Computed values

Formula	Space group	System	Functional	Remark	Result
tetragonal CaGa₆Ni	P4/mmm	-	MACE-MPA-0 (machine-learned potential)	without LO-TO splitting	highest zone-center phonon frequency 244 cm⁻¹
tetragonal As₂In₄PSb	P-4m2	-	optB88-vdW	-	formation energy -0.2 eV per atom
trigonal ordered Hg₀.₅Zn₀.₅Se	P3m1	-	Stillinger-Weber (force field)	-	shear modulus (Hill average) 22.97 GPa; Young's modulus (Hill average) 61.03 GPa; elastic constant C11 100.1 GPa; elastic constant C12 47.04 GPa; elastic constant C13 38.71 GPa; elastic constant C33 86.79 GPa
cubic AgPdScZn	F-43m	-	PBEsol	-	elastic Debye temperature 245.9 K
orthorhombic Se₃Y₂	Fddd	-	r2SCAN	without LO-TO splitting	highest zone-center phonon frequency 230 cm⁻¹
tetragonal BrCl₄Cs₂IS	I4mm	-	PBEsol	-	lowest optical phonon at the zone centre (negative if imaginary) 37.77 cm⁻¹
tetragonal As₂La₂O₂PdZn	P-4m2	+1.6% uniaxial strain along [100], other dimensions held	PBEsol	-	lowest optical phonon at the zone centre (negative if imaginary) 53.75 cm⁻¹
IrPt3	I4/mmm	-	HSE06	-	calculated band gap 0.0 eV
tetragonal HfInTiZn	P4mm	-	HSE06	-	formation energy -0.1 eV per atom
tetragonal Ba₄O₈Sr₂Zr	I4/mmm	-	SOGGA	doubtful: it includes the strain energy of another functional's geometry	formation energy -2.8 eV per atom
AlPOS3	P1	-	B3PW91	-	calculated smallest direct gap 4.638 eV
orthorhombic BaSSeSn	Pmm2	on the lattice of SrSnSSe	HSE06	-	calculated smallest direct gap 0.442 eV
tetragonal Al₃BiP₂	P-4m2	-	PET-MAD-S 1.6 (machine-learned potential)	-	formation energy -0.4 eV per atom
cubic AlFeMnW	F-43m	-1% biaxial strain in the (001) plane	BEEF-vdW	-	density of states within about 0.2 eV of the Fermi level 0.217 states/eV per atom; mean Fermi velocity 2.133 10⁵ m/s; energy relative to the unstrained cell 3.872 meV/atom; mean in-plane stress, positive in tension -4.824 GPa
alpha-oxygen (O)	-	-	r²SCAN+D3(BJ)	without LO-TO splitting	highest zone-center phonon frequency 1638 cm⁻¹
ZrTiTa2Si2	P4mm	-	r2SCAN	-	volume 17 Å³ per atom